DFT results

[DFT-PBEsol] Ge3Si3N8 in R3, +3% uniaxial strain along [0001]: electron effective mass = 0.32 m0
[DFT-HSE06] ZnAl2SnO6 in R3, #146: theoretical band-gap energy = 4.6 eV
[DFT (LDA)] Ag2CdGeSeTe3 in Aem2, Cm order with 42% unlike pairs (remark: doubtful: it includes the strain energy of another functional's geometry): configurational energy relative to the ordered Cm structure containing 50% unlike pairs = 1.280 meV per atom
[r2SCAN-L] SbB3N4 in Cm, #8: theoretical band-gap energy = 0.0 eV
[SevenNet-l3i5 (machine-learned potential)] Li3UO4 in P2/c: mean atomic volume = 11 Å³ per atom
[LAK] SrSi4O9 in P-6c2, #188 (remark: doubtful: it includes the strain energy of another functional's geometry): formation energy from the elements = -3.1 eV per atom
[DFT-PBEsol] VCrRh10 in Imm2, #44: formation energy from the elements = -0.2 eV per atom
[DFT-PBEsol] Pt3PdGe4 in Pm, #6, on the lattice of Pt3NiGe4: K0 = 198 GPa